Calculated properties

DFT-r2SCAN gives YNi5Al7 (Imm2) an E_form of -0.6 eV per atom.
DFT-HSE06 predicts that AgZn2GaSe4 (I-42m) has an E_form of -0.7 eV per atom.
r2SCAN+U gives Sr3SnV12O32 (Cm) an E_form of -2.5 eV per atom.
r2SCAN+U gives Cu16FeIn7O32 (C2) an E_form of -1.1 eV per atom.
DFT-r2SCAN gives Rh3Zn2Ga (Cmmm) an E_form of -0.6 eV per atom.
DFT-r2SCAN gives Ru15PtB24 (P3m1) an E_form of -0.3 eV per atom.
B3LYP gives YIn(AsO4)2 (I-4m2) an E_form of -2.0 eV per atom.
DFT-r2SCAN gives FeCo6Ga3 (P21/m) an E_form of -0.1 eV per atom.
r2SCANh predicts that La7Cu16NiO32 (P1) has an E_form of -1.7 eV per atom.
DFT-r2SCAN predicts that spinel ZnSc2Se4 has an E_form of -1.6 eV per atom.
DFT-r2SCAN gives Zr4BN2 (C2/m) an E_form of -1.3 eV per atom.
DFT-r2SCAN predicts that Tc5Co6Al (Cmmm) has an E_form of 0.1 eV per atom.
r2SCAN+rVV10 predicts that CaSn2O3 (Pnma) has an E_form of -2.0 eV per atom.
Experimentally, FePO4 (phase not stated) has a formation enthalpy of -299.6 kcal/mol (298 K). r2SCAN+U predicts that monoclinic FePO4 (P21/c) has an E_form of -2.2 eV per atom.
r2SCAN+rVV10 gives Au3Pb2 (Fdd2) an E_form of 0.0 eV per atom.
DFT-r2SCAN predicts that MgRhGe (P4/nmm) has an E_form of -0.6 eV per atom.